DFT results

crystal  space group  functional  density [g/cm³]  energy above competing phases [meV/atom]  cohesive energy [eV/atom]  states at Fermi level [per eV per atom]
CuNi2Ba2  P63mc  DFT-r2SCAN  5.31  4  3.48  0.64